{"compound": "rhombohedral NiAgCu₂", "space_group": "R3m", "method": "r²SCAN+rVV10", "electronic DOS in a window of about ±0.2 eV centered on the Fermi energy [states/eV per atom]": 0.493, "average Fermi velocity [10⁵ m/s]": 5.910, "spin polarization around the Fermi energy [%]": -30.29}
{"compound": "Nb2IrSi2", "space_group": "P4/mbm", "method": "PBEsol", "C33 [GPa]": 215.0, "C44 [GPa]": 114.1, "Hill-averaged Poisson ratio": 0.321, "polycrystalline longitudinal sound velocity [km s⁻¹]": 5.940, "transverse acoustic velocity vT in polycrystalline form [km s⁻¹]": 3.050, "Debye temperature from elastic constants [K]": 413.4}
{"compound": "rock-salt GaP", "space_group": "Fm3̄m", "system": "(001) facet, t_film = 7.6 Å", "method": "r2SCAN", "γ_surf [J m⁻²]": 0.5, "measured": "GaP (F-43m): surface energy = 1.5 J/m² (single crystal, (110) face, indentation bend fracture)"}
{"compound": "trigonal InB₂P₂As", "space_group": "P3m1", "system": "Ge_As, substituted fraction x = 1/4", "method": "r²SCAN+SOC", "electronic DOS in a window of about ±0.4 eV centered on the Fermi energy [states/eV per atom]": 0.088}
{"compound": "Mg5In6Ga", "space_group": "Immm", "system": "(001) surface, 6.7 Å film", "method": "PBEsol", "workfunction [eV]": 4.0}
{"compound": "trigonal SrPbZn₂O₂S₂", "space_group": "P3m1", "system": "2D form, number of layers: 1", "method": "r²SCAN+rVV10", "harmonic mean of the directional hole effective masses [m_e]": 0.397}
{"compound": "tetragonal AgCuHgSiS₄", "space_group": "I4̄", "system": "Sb_S, substituted fraction x = 1/16", "method": "HSE06", "remark": "doubtful: a missing or small moment may come from starting with too little spin, or none", "calculated widest DOS gap near the Fermi level EF [eV]": 0.226, "calculated energy gap between occupied and unoccupied states [eV]": 0.000, "total magnetic moment per cell [μ_B]": 0.000, "maximum site-projected spin moment [μ_B]": 0.000}
{"compound": "15R-ZnS", "system": "Nb_Zn (site 4 of 5), 20% Nb doping", "method": "r2SCAN", "unit-cell edge length a [Å]": 3.731, "unit-cell edge length c [Å]": 49.09, "mean dopant-site bond length (CN = 4) [Å]": 2.476, "ΔV/V (per-atom volumes) [%]": 0.784}
{"compound": "tetragonal Ba₄Al", "space_group": "I4/m", "method": "optB88-vdW", "electronic DOS in a window of about ±0.4 eV centered on the Fermi energy [states/eV per atom]": 0.939}
{"compound": "Cd2SeTe", "space_group": "Cm", "system": "(010) surface, 6.7 Å film", "method": "PBEsol", "calculated bandgap energy [eV]": 1.7}
{"compound": "hexagonal TiRhAs", "space_group": "P6̄2m", "system": "(101̄0) facet, t_film = 22.3 Å", "method": "OFR2", "remark": "doubtful: it includes the strain energy of another functional's geometry", "γ_surf [J m⁻²]": 2.0}
{"compound": "cubic WMo", "space_group": "Fd3̄m", "system": "(111) facet, t_film = 3.6 Å", "method": "PET-MAD-S 1.6 (machine-learned potential)", "γ_surf [J m⁻²]": 3.7}
{"compound": "tetragonal TaW₂Mo₃", "space_group": "P4/mmm", "system": "vanadium at the tantalum position, substituted fraction x = 1/4", "method": "PBEsol", "electronic DOS in a window of about ±0.4 eV centered on the Fermi energy [states/eV per atom]": 0.506}
{"compound": "monoclinic Au₂Ag₃", "space_group": "C2/m", "method": "r²SCAN+SOC", "electronic DOS in a window of about ±0.4 eV centered on the Fermi energy [states/eV per atom]": 0.251}
{"compound": "A15 Mo₃Al", "system": "Mg_Al, substituted fraction x = 1/8", "method": "r2SCAN", "substitutional energy [eV]": 1.9}
{"compound": "hexagonal YScPd", "space_group": "P6̄2m", "system": "(101̄0) facet, t_film = 12.2 Å", "method": "PBEsol", "workfunction [eV]": 2.9}
{"compound": "tetragonal Nb₈Ni", "space_group": "I4/mmm", "method": "PBEsol", "lowest Γ-point phonon frequency excluding acoustic modes (imaginary reported as negative) [cm⁻¹]": 115.8}
{"compound": "orthorhombic MgSc₃Zn", "space_group": "Cmcm", "method": "PBEsol", "lowest Γ-point phonon frequency excluding acoustic modes (imaginary reported as negative) [cm⁻¹]": 94.66}
{"compound": "rhombohedral CsLiTlBi", "space_group": "R3m", "system": "(112̄0) facet, t_film = 7.3 Å", "method": "r2SCAN", "valence band maximum below the vacuum level [eV]": 3.2}
{"compound": "orthorhombic CaAgCu₂Ni₂", "space_group": "Imm2", "method": "SevenNet-0 (machine-learned potential)", "bulk modulus B [GPa]": 100}
{"compound": "tetragonal Ti₄NbGa₃", "space_group": "I4/mmm", "method": "PBEsol", "formation energy from the elements [eV per atom]": -0.4}
{"compound": "tetragonal Mg₅Zn₄", "space_group": "I4/mmm", "system": "Cd_Zn, substituted fraction x = 1/12", "method": "HSE06", "electronic DOS in a window of about ±0.4 eV centered on the Fermi energy [states/eV per atom]": 0.307}
{"compound": "monoclinic Na₂CrF₄", "space_group": "P2₁/c", "system": "(010) facet, t_film = 4.7 Å", "method": "HSE06", "E_vac − E_CBM [eV]": 1.2}
{"compound": "monoclinic Cd₃Zn₃S₄Se₂", "space_group": "C2", "system": "(100) facet, t_film = 12.1 Å", "method": "r2SCAN", "γ_surf [J m⁻²]": 0.4}
{"compound": "orthorhombic InGeI₃", "space_group": "Cmcm", "system": "(110) facet, t_film = 8.3 Å", "method": "PBEsol", "calculated bandgap energy [eV]": 1.8}
{"compound": "tetragonal Ag₂CuAlSe₄", "space_group": "I4̄", "system": "In_Cu, substituted fraction x = 1/4", "method": "PBEsol", "unit-cell edge length a [Å]": 5.818, "unit-cell edge length c [Å]": 11.21, "mean dopant-site bond length (CN = 4) [Å]": 2.596, "ΔV/V (per-atom volumes) [%]": 2.518}
{"compound": "tetragonal Cd₄ZnTe₅", "space_group": "I4̄", "system": "(100) facet, t_film = 15.2 Å", "method": "HSE06", "calculated smallest direct gap [eV]": 1.676, "measured": "Cd0.8Zn0.2Te (alloy, F-43m): optical gap = 1.57 eV (300 K, transmission cut-on energy, optical transmission)"}
{"compound": "Ag2CrBr6", "space_group": "R-3", "system": "sheet, 1 layer", "method": "r²SCAN+rVV10", "cleaving energy [J m⁻²]": 0.2}
{"compound": "cinnabar (HgS)", "space_group": "P3₂21", "method": "r²SCAN+D3(BJ)", "unit-cell edge length a [Å]": 4.185, "unit-cell edge length c [Å]": 9.562, "measured": "a = 4.146, c = 9.497 Å (cinnabar)"}
{"compound": "tetragonal TiZn", "space_group": "P4/mmm", "system": "Ta_Ti, substituted fraction x = 1/16", "method": "PBEsol", "substitutional energy [eV]": 0.4}
{"compound": "monoclinic MgCd₂Zn₂O₅", "space_group": "Cm", "system": "neutral Mgᵢ, 30-atom supercell", "method": "HSE06", "calculated widest DOS gap near the Fermi level EF [eV]": 1.273, "calculated energy gap between occupied and unoccupied states [eV]": 1.273}
{"compound": "monoclinic SrYPd₂", "space_group": "Pm", "method": "r2SCAN", "electronic DOS in a window of about ±0.4 eV centered on the Fermi energy [states/eV per atom]": 0.505, "E_mix (ref. YPd and SrPd, both Cmcm) [meV/atom]": 61.65}